crystal & symmetry & case & functional & remark & result \\
\hline
CoFeV$_{2}$ & P4/mmm & cell parameters taken from Ti$_{2}$FeCo & SCAN & - & net magnetic moment 0.6 μB/atom \\
cinnabar-type HgSe & P3221 & +2.4% shear strain between [11-20] and [1-100] & r2SCAN+D3(BJ) & doubtful: two programs disagree under rev-vdW-DF2 & mean distance to the nearest neighbour 2.527 Å; shortest distance from Se to its first shell of neighbours 2.526 Å; longest distance from Se to its first shell of neighbours 2.530 Å \\
MnPd4CuGa2 & P4/mmm & - & GGA-PBEsol & - & density of states within about 0.4 eV of the Fermi level 0.404 states/eV per atom; largest spin moment on one atom 3.713 μB \\
Fe$_{3}$Nb & Pm-3m & - & MS-B86bl & - & net magnetic moment 0.7 μB/atom \\
Ir$_{4}$Cu$_{3}$ & I4/mmm & - & r²SCAN & - & density 17.16 g/cm³; mean distance to the nearest neighbour 2.606 Å; lattice constant a 2.714 Å; lattice constant c 25.22 Å; mean distance from the Cu site to its 12 nearest neighbours 2.641 Å \\
CuIrTi$_{2}$Hf$_{2}$ & P4/mmm & - & HSE & - & density of states within about 0.2 eV of the Fermi level 0.353 states/eV per atom \\
Ta4WCr3N4 & Amm2 & - & PBEsol+DMFT & - & largest lasting moment of a d shell in the paramagnet 0.103 μB; largest instantaneous moment of a d shell 1.906 μB \\
LiAuH2 & R-3m & - & r2SCAN+D3(BJ) & - & theoretical band gap 0.8 eV \\
Ta7Ru & I4/mmm & - & HSE & - & bulk modulus 221 GPa \\
CoHf$_{4}$Zr & P4/mmm & - & SevenNet-l3i5 (machine-learned potential) & - & formation energy -0.1 eV/atom \\
NiKCl$_{3}$ & Pm-3m & cell parameters taken from KHgCl$_{3}$ & LAK & - & net magnetic moment 0.4 μB/atom \\
tetragonal SrHfO3 & I4/mcm & -1.5% uniaxial strain along [110] & GLLB-SC & - & mean electron effective mass 0.70 m_e \\